Calculations on ordered Mn2Co3Si0.5Ge0.5 (Amm2) with DFT (PBEsol) yield a volume per atom of 11.1 Å3/atom. Calculations on a neutral Cu interstitial in CaCu2Ge (P63/mmc) (32-atom cell) with rev-vdW-DF2 yield an average DOS within approximately ±0.4 eV of the Fermi level of 0.332 states/eV per atom. Calculations on the H(i)^{×} defect in lanthanum bismuth telluride La3Bi2Te (Immm) (cell size N_atoms = 30) with DFT (r2SCAN) yield a maximum host-atom displacement of 0.249 angstrom. Calculations on the P(O) defect (site 3 of 8) in niobium titanium oxide NbTi3O8 (Cm) (1 of 24 replaced) with DFT (r2SCAN) yield a ΔE_sub of 6.41 eV. Calculations on GaAl2B2N5 (Imm2) with r2SCAN+SOC yield a volume per atom of 8.6 Å3/atom. With PET-OMat-S+D3(BJ) (machine-learned potential), we obtain for a neutral Ga vacancy in zinc-blende GaN (F-43m) (32-atom cell, Ga-rich) an energy of formation of 7.71 eV. Calculations on RbSbTe2 (R3m) with DFT (PBEsol) yield an electron band mass of 0.14 mₑ. With DFT (r2SCAN), we obtain for a (100)-oriented surface of zinc vanadium oxide ZnVO3 (Pnma) (7.7 Å thick) a net magnetic moment μ of 0.20 μ_B/atom. Calculations on the Ca(Mg) defect in magnesium molybdenum fluoride MgMoF5 (C2/c) (1 of 4 replaced) with PBEsol+DMFT (remark: not the ground state) yield a largest screened d-shell local moment in the paramagnetic phase of 2.874 μ_B and a highest instantaneous on-site magnetic moment of the d electrons of 2.966 μ_B. With r2SCAN+D3(BJ)-ATM, we obtain for the yttrium zinc rhodium germanide YZnRhGe2 (I-4m2) an average DOS within approximately ±0.4 eV of the Fermi level of 0.389 states/eV per atom. Calculations on the Bi(Se) defect in cadmium selenide CdSe (Fm-3m) (1 of 16 replaced) with BEEF-vdW yield a ΔE_sub of 1.90 eV. Calculations on chalcopyrite AgGaS2(110) surface (I-42d) (8.0 Å thick) with DFT (LDA) (remark: doubtful: it includes the strain energy of another functional's geometry) yield a surface formation energy of 0.55 J/m^2. Calculations on a (0001)-oriented surface of Mg4In3 intermetallic (P6_3/m) (10.6 Å thick) with hybrid DFT (HSE06) (remark: doubtful: it includes the strain energy of another functional's geometry) yield a surface formation energy of 0.40 J/m^2. With hybrid DFT (HSE06), we obtain for anatase TiO2(101) surface (I4_1/amd) (3.5 Å thick) a surface formation energy of 0.45 J/m^2. Experimentally, TiO2 (anatase, I41/amd) has a mean surface energy of 0.7 J/m². With hybrid DFT (HSE06), we obtain for the rubidium sodium zinc sulfide RbNaZnS2 (C2/c) a calculated lowest direct bandgap of 3.410 eV. With PET-OMAD-S (machine-learned potential), we obtain for the cadmium tin selenide Cd2SnSe4 (I-4) an elastic stiffness c44 of 19.13 GPa, a polycrystalline Poisson's ratio ν (Hill average) of 0.286, an aggregate compressional wave velocity V_P of 2.983 km s⁻¹, a S-wave velocity of the polycrystalline material of 1.633 km s⁻¹ and a Θ_D (elastic) of 179.2 K. Calculations on a (001)-oriented surface of ZnInGa intermetallic (C2/m) (6.0 Å thick) with HSE03+SOC yield a calculated energy gap of 0.00 eV. With DFT (r2SCAN), we obtain for the (10-10) surface of Ti6CoSe2 (P-62m) (17.8 Å film) a surface formation energy of 1.31 J/m^2. With DFT (r2SCAN), we obtain for the N(i)^{×} defect in BaPd2Bi3 intermetallic (R-3m) (cell size N_atoms = 24) a maximum host-atom displacement of 0.361 angstrom. With DFT (r2SCAN), we obtain for ordered Ta1.5Nb0.5MnIn (I4/mmm) an E_form of 0.08 eV/atom. Calculations on a free-standing 2D crystal of SnGeSe3 (P2_1/c) (2-layer-thick film) with hybrid DFT (HSE06) yield an IP of 5.56 eV. With DFT (PBEsol), we obtain for Ca2AgCu2 intermetallic (C2/c) an average DOS within approximately ±0.2 eV of the Fermi level of 0.442 states/eV per atom. Calculations on SrSnTeO6 (P312) with MACE-MPA-0+D3(BJ) (machine-learned potential) yield a bulk modulus B of 89 GPa. With DFT (r2SCAN), we obtain for Ir4RhAl5 intermetallic (P4/mmm) an average DOS within approximately ±0.2 eV of the Fermi level of 0.211 states/eV per atom.